Calculated properties

Calculations on a single ruthenium adatom on iridium (111) subjected to 1.5% in-plane biaxial compression with r2SCAN+rVV10 yield a shortest interatomic distance to Ir at the top of the lowest hopping barrier of 2.42 Å, a vertical distance above the clean surface's outermost atom at the saddle of the minimum-barrier hop of 1.99 Å, a q_Bader(TS), lowest-barrier hop of 0.37 e and an absolute Hirshfeld spin moment of the adatom at the saddle point of the easiest hop of 2.46 Bohr magnetons.